Computed values

PBEsol gives cubic perovskite BaNpO3 a PBEsol energy gap between non-f states at the valency found in the Hubbard-I limit of 2.4 eV.